Computed values

With DD-PBE0 on HSE06 geometries, we obtain for a complex of a C self-interstitial and a substitutional Al dopant (C$_\text{i}$–Al$_\text{C}$) in cubic diamond (carbon) (charge -2, spin 1/2, about Cs symmetry, nucleus: C with 3 C at 1.40 to 1.43 Å and 1 Al at 1.80 Å, 1.4 Å from the atom with the most spin) an isotropic ¹³C hyperfine coupling a of -24.7 MHz, an axial ¹³C hyperfine coupling b (A∥ = a + 2b) of -1.54 MHz and a net spin on the atom (in its Voronoi cell) of 0.000 electrons.

With HSE06, we obtain for a complex of a C-on-Si antisite and Si-site B (C$_\text{Si}$–B$_\text{Si}$) in 4H-silicon carbide (4H polytype, charge 0, spin 1/2, on the quasi-cubic site of Si and the quasi-cubic site of Si, about C1 symmetry, nucleus: C with 4 C at 1.57 to 1.67 Å, part of the defect, 1.57 Å from the atom with the most spin) an isotropic ¹³C hyperfine coupling a of -23.9 MHz, an axial ¹³C hyperfine coupling b (A∥ = a + 2b) of 0.65 MHz, a net spin on the atom (in its Voronoi cell) of -0.009 electrons, a net s spin on the atom (in its PAW sphere) of -0.004 electrons and a net p spin on the atom (in its PAW sphere) of -0.015 electrons.